| crystal | system | method | remark | thermodynamically stable charge state for all Fermi levels in the gap of amorphous Si$_3$N$_4$ [e] |
|---|---|---|---|---|
| an N dangling bond (backed by two Si) with added H near the interface of SiO2 on Si3N4 | 6.6 Å into the amorphous Si3N4 from interface 2 | TASK | one site in one model; shallow levels aren't counted; a lower structure may be missing | 0.00 |